Computed values

When a defect pair of magnesium on the zirconium site and carbon on the oxygen site in baddeleyite (ZrO₂) (minimum-energy configuration at every charge state) is calculated with DD-r2SCAN (remark: the supercell may bias an open shell's anisotropy; not checked against measurements), the dE_f/dε for biaxial strain in the (001) plane, tension positive, q = 0 is 4 meV/% and the slope of defect formation energy vs. axial tensile strain, uniaxial stress in the [100] direction, q = 0 is -79 meV/%.